Calculated properties

At the DFT (PBEsol) level, monoclinic ordered Al1.5In0.5S3 [Cm] ((001) biaxial strain, ε = +3%) shows a static dielectric constant of 7.
According to r2SCAN+D3(BJ)-ATM, In6WO12 [R-3] has a static dielectric constant of 34.
At the DFT (PBEsol) level, orthorhombic BeCdSeTe [Pmm2] (remark: doubtful) shows a static dielectric constant of 11.
According to r2SCAN meta-GGA, trigonal La3LuO6 [P3m1] (+2.4% [0001] uniaxial strain) has a static dielectric constant of 25.
According to DFT (PBEsol), tetragonal ordered Cd0.2Zn0.8Te0.8S0.2 [I-4] (remark: doubtful) has a static dielectric constant of 12.
According to DFT (PBEsol), rhombohedral CdY2SiO6 [R-3] has a static dielectric constant of 17.
According to DFT (PBEsol), KMg2BO3Br2 [R32] has a static dielectric constant of 5.
At the r2SCAN+D3(BJ) level, rhombohedral Ra2AsI [R-3m] shows a static dielectric constant of 12.
Experiment gives SrTa2O6 (phase not stated) a static permittivity of 110. At the r2SCAN+D3(BJ) level, monoclinic SrTa2O6 [C2/m] shows a static dielectric constant of 12.
According to r2SCAN+D3(BJ), NaLaTiO4 [P4/nmm] has a static dielectric constant of 24.
At the DFT (PBEsol) level, monoclinic ordered FrKBr0.5Cl1.5 [Pm] shows a static dielectric constant of 6.
At the DFT (PBEsol) level, tetragonal HfGeO4 [I41/amd] shows a static dielectric constant of 14.
According to r2SCAN meta-GGA, rhombohedral SbP3 [R3] (remark: doubtful) has a static dielectric constant of 19.
According to DFT (PBEsol), Li2PtO3 [C2/m] (at 10 GPa) has a static dielectric constant of 14.
According to r2SCAN meta-GGA, monoclinic MgH4O2Br2 [C2/m] has a static dielectric constant of 5.
According to r2SCAN+D3(BJ)-ATM, orthorhombic Ca2ThTeS3 [Amm2] has a static dielectric constant of 12.
According to DFT (PBEsol), trigonal LiYS2 [P-3m1] has a static dielectric constant of 21.
According to DFT (PBEsol), monoclinic ordered In0.5Ga0.5Y2N3 [Cm] (remark: doubtful) has a static dielectric constant of 22.
At the DFT (PBEsol) level, ZnScGaSe3Te [P1] (on the lattice of ZnAlGaSe3Te) shows a static dielectric constant of 12.
At the DFT (PBEsol) level, orthorhombic ordered Ba0.75Ca0.25Te [Cmmm] ((001) biaxial strain, ε = +2%) shows a static dielectric constant of 15.
In experiments on La2Hf2O7 (amorphous), the static permittivity is 18 (approximate, MBD film on Si). According to DFT (PBEsol), monoclinic La2Hf2O7 [C2/m] has a static dielectric constant of 11.
At the r2SCAN meta-GGA level, triclinic ordered Si0.25Ge0.75O2 [P1] shows a static dielectric constant of 5.
At the r2SCAN+D4 level, rhombohedral Ba2SrH3O3Br3 [R3] shows a static dielectric constant of 9.
At the r2SCAN meta-GGA level, tetragonal ordered MgS0.8Te0.2 [I-4m2] ((001) biaxial strain, ε = +2%) shows a static dielectric constant of 7.